DFT results

HSE06 hybrid DFT gives an O substitutional on Te in rhombohedral Bi$_{2}$Te$_{3}$ (on the 6c site with 3 Bi + 2 Te neighbours at a mean 3.36 Å, with the pure elements as reservoirs) (remark: not checked against measurements) a midgap formation energy of -0.31 eV, a ground-state defect charge for E$_{F}$ − E$_{V}$ = E$_{g}$/2 of 0.00 e, a ΔE$_{f}$(q = +2) with the Fermi energy at the VBM of -0.31 eV and a ΔE$_{f}$(q = 0) with the Fermi energy at the VBM of -0.31 eV.
r2SCAN meta-GGA predicts that an O atom (bonded to 2 In and 1 Zn; 1.64 Å from the defect) at an O vacancy holding two H (charge +2; as one H on metal and a hydroxyl; the missing O was bonded to 3 In; nearest metals In at 1.9 Å, In at 2.3 Å, In at 2.7 Å, Zn at 3.3 Å and Zn at 3.4 Å) in amorphous In-Zn mixed oxide with a molar In-to-Zn ratio of 1:1 (remark: such values missed their lab check; a learned potential made the glass; includes a lasting rearrangement of the glass) has a ¹⁷O quadrupolar coupling constant C_Q of 2.52 MHz and an electric field gradient asymmetry parameter of 0.24.
HSE06-D3(BJ)//r2SCAN+rVV10 predicts that the etch step (*Si)SiCl3 + H2O(g) → *SiH + SiCl3(OH)(g) (H2O breaking the last Si-Si back bond; once the site has reacted with 2 Cl2) on chlorine-passivated Si(100)-2×1 surface with one chlorine atom on each dimer atom (1.18 nm² cell) (remark: not checked against measurements; includes the strain of a crowded layer; may include the relief of strain in an etched pit) has an energy of reaction for infinitely separated reactants and products of -2.80 eV, a final-state energy relative to the separated reactants (products still adsorbed) of -3.27 eV and a desorption energy of the gas-phase product of 0.48 eV.
HISS predicts that W-on-Ga substitutional defect near the amorphous Al$_{2}$O$_{3}$/amorphous InGaZnO$_{4}$ heterointerface (0.6 Å into the amorphous InGaZnO4 from interface 2, at a site bonded to 5 O) (remark: one site in one model; shallow levels aren't counted) has a stable charge state q at E$_{F}$ = E$_{V}$ (amorphous InGaZnO$_{4}$) of 3 e and a stable defect charge for the Fermi level at the bottom of the conduction band of amorphous InGaZnO$_{4}$ of 2 e.
r2SCAN+rVV10 predicts that germanium-doped Hf$_{0.75}$Zr$_{0.25}$O$_{2}$, antipolar orthorhombic phase (Pbca), dopant concentration 6.25% of cation sites (stress-free, one quasi-random Hf23Zr7Ge2O64 cell) (remark: not checked against measurements) has a shortest edge length of the pseudo-cubic unit cell of 4.995 angstrom, an intermediate-length cell edge in the pseudocubic setting of 5.042 angstrom and a largest pseudocubic lattice parameter of 5.197 angstrom.
transition-state theory with Eckart tunneling on ωB97M-V//ωB97X-D3(BJ) gives the gas-phase oxidative addition Ru(Me-amd)2(CO) + CH4 → RuH(Me-amd)2(CH3)(CO) (Me-amd: N,N'-dimethylacetamidinate) (remark: this method missed its lab check on rates; one step's saddle wasn't found in DFT; may be far slower at low pressure) a log₁₀ reaction probability per collision (100 °C, high-pressure limit) of -21.9, a log₁₀ reaction probability per collision (200 °C, high-pressure limit) of -18.2, a log₁₀ reaction probability per collision (300 °C, high-pressure limit) of -15.7 and a log₁₀ reaction probability per collision (400 °C, high-pressure limit) of -13.9.
r2SCAN meta-GGA predicts that an unsaturated bond on a Si atom bonded to three other Si atoms, close to the interface of Al$_{2}$O$_{3}$ on Si(001) (0.5 Å into the Si from interface 2, the lower (001) face of Si against Al2O3, total charge -1, reaction: Si-H + H in a bond of the channel → bare Si + H2) (remark: one path at one site in one model; the bonds that change differ from those named; only H's modes are counted; the same calculation in HSE06 missed its lab check) has a ΔE$_{ZPE}$‡ (forward, H) of -0.119 eV, a ΔE$_{ZPE}$‡ (forward, D) of -0.084 eV, a zero-point energy correction to the reverse barrier for hydrogen of -0.073 eV, a ΔZPE of the reverse barrier with deuterium of -0.052 eV, a zero-point energy contribution to ΔE of reaction, with hydrogen of -0.046 eV and a ZPE correction to the reaction energy (D) of -0.032 eV.
PBEsol on HSE06 geometries predicts that a Zn substitutional on Al next to a Ti substitutional on Al in wurtzite AlN (charge -1, spin 1/2, about Cs symmetry, nucleus: N with 2 Al at 1.84 Å, 1 Ti at 1.90 Å and 1 Zn at 2.05 Å, 1.9 Å from the atom with the most spin) has an isotropic hyperfine parameter A$_{iso}$ of ¹⁴N of -3.08 MHz, an axial part b of the ¹⁴N hyperfine interaction (A∥ = a$_{iso}$ + 2b) of -0.39 MHz, a ¹⁴N quadrupole coupling constant e²qQ/h of -1.19 MHz and a site spin magnetisation (Voronoi-cell integration) of -0.008 electrons.
r2SCAN+rVV10 predicts that the band of the Si-O stretch of OH bonded to Si (mixed with the bend of OH bonded to Si; motion of the slab's own bonds; the lower in wavenumber of 2 such; 2 modes per cell) at the reacting site before the step O-MoCl4* + BEt3 → O-MoEtCl3* + BEt2Cl (earlier: MoCl5 binds at O-H and loses Cl as HCl) on α-cristobalite SiO$_{2}$(101) slab bearing 4.9 single silanols (≡Si-OH) per square nanometer of surface (1.6 nm² cell) (remark: such values missed their lab check in r2SCAN+rVV10) has an intensity-weighted mean harmonic frequency of 911 cm^-1 and a ν̃_harm with H replaced by ²H of 926 cm^-1.
r2SCAN meta-GGA gives a Ga atom (bonded to 4 O; 3.07 Å from the defect) at interstitial H (charge -1; as a hydroxyl; nearest metals Ga at 2.4 Å, Ga at 2.4 Å, Ga at 2.7 Å, Zn at 2.8 Å and Ga at 3.1 Å) in amorphous Ga-Zn mixed oxide with a molar Ga-to-Zn ratio of 2:1 (remark: not checked against measurements; a learned potential made the glass; metals trap two of the electrons; includes a lasting rearrangement of the glass; without the cell's charged background, about 0.2 eV higher per unit of positive charge; with the core hole its sign may differ) a Ga 1s BE shift (initial state only) vs. mean Ga BE of the defect-free film of 0.01 eV and a change in the atom's initial-state Ga 1s binding energy on introducing the defect of 0.36 eV.
r2SCAN meta-GGA gives a regular Si-Si bond with added F near the interface of SiO$_{2}$ on Si$_{0.75}$Ge$_{0.25}$(001) strained to Si (1.6 Å into the Si0.75Ge0.25 from interface 1) (remark: one site in one model; its depth differs with its charge; the same calculation in HSE06 missed its lab check) an ε(+1/-1) − E$_{VBM}$, Si$_{0.75}$Ge$_{0.25}$ of 0.31 eV.
r2SCAN ΔSCF gives Hf on Al's site next to interstitial H in rhombohedral LaAlO3 (R-3c) (charge 0, atom: O with 1 Al at 1.85 Å, 1 Hf at 2.07 Å and 3 La at 2.33 to 3.12 Å, 2.1 Å from the defect) (remark: such values missed their lab check) an O 1s binding energy shift with respect to the pristine bulk of -0.24 eV, an O 1s initial-state CLS vs. defect-free bulk of -0.12 eV and a screening contribution to the O 1s binding-energy shift with respect to the pristine crystal of -0.12 eV.
r2SCAN meta-GGA gives vacancy-mediated Fe diffusion in MoC (molybdenum carbide) (P-6m2, no. 187) (on Mo's site, paired with a vacancy of Mo) a Q$_{B}$(Fe, TS) from Bader charge analysis of 0.88 e, a magnetic moment of Fe at the transition state of 2.27 Bohr magnetons, a defect relaxation volume in the saddle-point configuration of -2.3 Å3, a shortest Fe-C interatomic distance at the saddle point of 2.17 angstrom and a shortest Fe-Mo interatomic distance at the saddle point of 2.80 angstrom.
DD-PBE0 on HSE06 geometries gives a Sc substitutional on Ga next to a Ca substitutional on Ga in wurtzite GaN (charge +1, spin 1, about Cs symmetry, nucleus: Ca with 5 N at 2.20 to 2.92 Å, part of the defect, 2.25 Å from the atom with the most spin) (remark: the isotropic part lacks core polarization) an a$_{iso}$ for calcium-43 of -11.9 MHz and an anisotropic ⁴³Ca hyperfine constant b (A∥ = a + 2b) of -2.86 MHz.
ωB97M-V/SMD//B3LYP-D4 gives the cleavage by aqueous HF of the Nb–N bond in a NbO(OH)2-NHNbO(OH)2 cluster modeling the oxidized surface of niobium nitride (3 additional explicit water molecules, 1 M etchant, pathway in which the metal first binds the incoming group) (remark: this method missed its lab check; includes the metal's uptake of water; the metal may hold too few waters; forms with a further bridge, which can be much lower, were left out) a Gibbs free energy of the reactant complex relative to the separated reactants at 25 °C of -65.7 kJ/mol, a free energy of the Nb–F bond-forming transition state TS1 relative to the isolated reactants at 25 °C of -55.0 kJ/mol, a free energy of intermediate 1 (bond not yet cleaved, new ligand other than water bound to the metal) at 25 °C with respect to the separated reactants of -61.9 kJ/mol, a second-intermediate free energy referenced to the free reactants (bond not yet broken, entering group other than water bonded to the metal, 25 °C) of -108.9 kJ/mol, a relative Gibbs energy of TS3 (Nb-N scission and H transfer, 25 °C, separated reactants = 0) of -79.4 kJ/mol and a product-complex free energy at 25 °C, referenced to the free reactants of -152.7 kJ/mol.
LAK with a full core hole on r2SCAN geometries predicts that an O atom (of a hydroxyl; neighbours In at 2.09 Å (which has 5 O), In at 2.19 Å (6 O); H at 0.985 Å; 0.98 Å from the defect) at interstitial H (charge +1; as a hydroxyl; nearest metals In at 2.5 Å, In at 2.7 Å, In at 2.7 Å, In at 2.9 Å and Ga at 2.9 Å) in amorphous InGaZnO_x (In/Ga/Zn molar ratio 3/2/1) (1 eV broadening, energy scale calibrated to ZnO's measured peak) (remark: such values missed their lab check; a learned potential made the glass) has an O K-edge absorption onset at a cross section of 0.25 Mb of 533.51 eV, a spectral centroid E$_{c}$ of the oxygen K-edge absorption in the range 528 to 548 eV of 539.26 eV, an energy position of peak 1 of 3 in the O K-edge X-ray absorption near-edge structure of 537.0 eV, an absorption peak position E$_{peak}$ at the O K edge (peak 2 of 3) of 539.0 eV and an energy of the 3rd of 3 peaks in the O K-edge XAS spectrum of 545.7 eV.
r2SCAN+rVV10//rev-vdW-DF2 predicts that O$_{3}$ adsorbed on the Rh(211) surface with 1.7 preadsorbed Cp ligands per nm² (1.78 nm² cell) (remark: the same calculation in rev-vdW-DF2 missed its lab check on clean surfaces; an adsorbed state may be short-lived; it may split as it lands; the search may have missed a lower arrangement of the layer; the slab's lower magnetic state isn't used) has an energy of adsorption (negative = exothermic) of -3.56 eV.
RPBE//rev-vdW-DF2 gives the reaction Al(CH3)2Cl* → Al(CH3)2* + Cl* on Al-terminated θ-CuAl2(001) precovered with 2.2 dmap per nm² (1.83 nm² cell, dmap: 1-dimethylamino-2-propoxide) (remark: the surface itself rearranges; getting through the layer probably has a higher barrier; it binds differently on the clean surface; the clean surface's cell may differ in width) an E$_{TS}$(covered) − E$_{TS}$(clean), both relative to the gas phase of 0.80 eV.
r2SCAN-D4//ωB97X-D3(BJ) predicts that the gas-phase formation of B(OH)$_{3}$ and CH$_{4}$ from B(CH$_{3}$)(OH)$_{2}$ and H$_{2}$O by protonolysis has a 298 K reaction enthalpy of -123.6 kJ/mol.
r2SCAN+rVV10 gives the removal of one surface atom as ZrF(g) on initially bare ZrN(100), after adsorbing 14.3 F per nm² (0.84 nm² cell) (remark: not checked against measurements; a rebuilt layer, which a real surface needn't reach; an upper bound; the slab may be too thin) an E$_{removal}$ (easiest site found, any ligands from the surface) of 8.04 eV.
r2SCAN on r2SCAN+rVV10 geometries gives a Pca2_1 Hf$_{0.5}$Zr$_{0.5}$O$_{2}$ (101) slab in vacuum (8 cation layers) (polar axis c, Hf and Zr in alternate planes, with 1 NH3 taken up on each face per 37 Å² cell) (remark: not checked against measurements; includes the effect of the field from its faces' net charge; the bare film is only metastable; it may have no barrier to the lower form; only metastable) a ΔE$_{ads}$ per NH$_{3}$ vs. the bare slab (exothermic if negative) of -1.618 eV.
transition-state theory on r2SCAN+rVV10 gives the reaction SiF4(g) → SiF3* + F* (dissociative adsorption; SiF3 goes to the Ge rest atom and F to the Ge adatom) at an adatom and the nearest rest atom (bare Ge and bare Ge) on 2×2 adatom structure of clean Ge(111) (1.66 nm² cell) (remark: this method missed its lab check on barriers; a higher saddle may lie on the way) a log10(rate/s⁻¹) per free site from the gas at 1 Torr, 300 °C of -2.1, a log10(rate/s⁻¹) per free site from the gas at 1 Torr, 400 °C of -1.4, a log10(rate/s⁻¹) per free site from the gas at 1 Torr, 500 °C of -0.9, a log10 of the rate constant in s⁻¹ from the adsorbed state at 300 °C of 5.8, a log10 of the rate constant in s⁻¹ from the adsorbed state at 400 °C of 6.7 and a log10 of the rate constant in s⁻¹ from the adsorbed state at 500 °C of 7.3.
rev-vdW-DF2 with HSE06 band edges predicts that a Ge substitutional on Pb in orthorhombic O$_{3}$PbZr (on the 4g site with 4 O neighbours at a mean 2.50 Å, with the pure elements as reservoirs) (remark: not checked against measurements) has a midgap formation energy of 0.30 eV and a ground-state defect charge for E$_{F}$ − E$_{V}$ = E$_{g}$/2 of 0.00 e.
RPBE predicts that the near-interface indium dangling bond (backed by two arsenic atoms and one oxygen atom) in a stack of Al$_{2}$O$_{3}$ on indium-terminated InAs(001) (0.7 Å into the InAs from interface 2, the lower cation-terminated (001) face of InAs against Al2O3, total charge 0, reaction: among the atoms of In• + HF, a step that breaks In-As and F-H and forms In-O, In-H and Al-F) (remark: one path at one site in one model; a more direct path may be much lower; not checked against measurements) has a forward energy barrier of 0.06 eV.